First-principles data

Crystal	Symmetry	Case	Method	Result
orthorhombic ZnInNO(0 1 0) slab	Pmc2$_{1}$	17.4 Å film	DFT-HSE06	electron affinity (EA) 5.05 eV
monoclinic Ge$_{3}$Si$_{3}$C$_{4}$	C2	Sb$_{\mathrm{Si}}$ defect (site 3 of 3), 1 in 15	DFT-r2SCAN	electronic DOS in a window of about ±0.4 eV centered on the Fermi energy 0.106 states/eV per atom
monoclinic Cd$_{4}$Hg$_{4}$S$_{5}$Te$_{3}$	Pm	V$_{\mathrm{S}}^{0}$ defect (site 4 of 5), 32-atom cell	r2SCAN+D4	theoretical maximum gap around the Fermi energy 0.252 eV; theoretical energy of the lowest unoccupied state relative to the highest occupied state 0.252 eV
orthorhombic LaNiGe$_{2}$(0 0 1) slab	Pnma	15.7 Å film	DFT-r2SCAN	electronic DOS in a window of about ±0.2 eV centered on the Fermi energy 0.508 states/eV per atom